Computed values

barium ruthenium gold phosphide (BaRuAuP) [No. 129] by r²SCAN -> distance between the nearest ruthenium and phosphorus atoms 2.32 Å, shortest Au–Au distance 2.85 Å, distance between the nearest barium and phosphorus atoms 3.37 Å
hafnium zinc indium carbide (Hf4ZnInC2) [No. 187] by r²SCAN -> distance between the nearest hafnium and carbon atoms 2.26 Å, distance between the nearest hafnium and zinc atoms 2.97 Å, distance between the nearest hafnium and indium atoms 3.13 Å
TaFePd14 intermetallic [No. 123] by r²SCAN -> distance between the nearest iron and palladium atoms 2.71 Å, shortest Pd–Pd distance 2.71 Å, distance between the nearest tantalum and palladium atoms 2.71 Å
Sr3Ga2Al4 intermetallic [No. 187] by r²SCAN -> shortest Al–Al distance 2.57 Å, distance between the nearest gallium and aluminum atoms 2.57 Å, shortest Ga–Ga distance 2.57 Å, distance between the nearest strontium and gallium atoms 3.46 Å, distance between the nearest strontium and aluminum atoms 3.49 Å
Ba2CuGa3Al4 intermetallic [No. 115] by r²SCAN -> distance between the nearest copper and aluminum atoms 2.59 Å, distance between the nearest gallium and aluminum atoms 2.59 Å, distance between the nearest barium and gallium atoms 3.42 Å
Ta6Rh5Pd [Immm] by r²SCAN -> distance between the nearest tantalum and rhodium atoms 2.77 Å, distance between the nearest tantalum and palladium atoms 2.82 Å
Pd3Cu13 intermetallic [No. 38] by r²SCAN -> shortest Cu–Cu distance 2.50 Å, distance between the nearest palladium and copper atoms 2.54 Å
cesium thallium neptunium chloride (Cs3Tl2NpCl9) [No. 164] by r2SCAN+U -> distance between the nearest neptunium and chlorine atoms 2.61 Å, distance between the nearest thallium and chlorine atoms 2.94 Å, distance between the nearest cesium and chlorine atoms 3.55 Å
Sm3TbO6 [R-3] by r²SCAN -> distance between the nearest terbium and oxygen atoms 2.26 Å, distance between the nearest samarium and oxygen atoms 2.28 Å
Ag3Au4Al2 [C2/m] by r²SCAN -> shortest Ag–Ag distance 2.63 Å, distance between the nearest gold and aluminum atoms 2.64 Å, distance between the nearest silver and gold atoms 2.81 Å
sodium manganese indium selenide (Na3Mn2InSe6) [No. 12] by r²SCAN -> distance between the nearest manganese and selenium atoms 2.63 Å, distance between the nearest indium and selenium atoms 2.74 Å, distance between the nearest sodium and selenium atoms 2.93 Å
BaCa2Ga intermetallic [No. 123] by r²SCAN -> distance between the nearest calcium and gallium atoms 3.19 Å, shortest Ba–Ba distance 3.79 Å
francium rhenium fluoride (Fr2ReF7) [No. 15] by r²SCAN -> distance between the nearest rhenium and fluorine atoms 1.94 Å, distance between the nearest francium and fluorine atoms 2.98 Å
BaPd4CuSb2 [R-3m] by r²SCAN -> distance between the nearest palladium and copper atoms 2.50 Å, distance between the nearest palladium and antimony atoms 2.62 Å, distance between the nearest barium and palladium atoms 3.45 Å
CaMgSe2 [R3m] by r²SCAN -> distance between the nearest magnesium and selenium atoms 2.75 Å, distance between the nearest calcium and selenium atoms 2.95 Å
Ta2V3B2 [C2/m] by r²SCAN -> shortest B–B distance 1.86 Å, distance between the nearest vanadium and boron atoms 2.24 Å, distance between the nearest tantalum and boron atoms 2.41 Å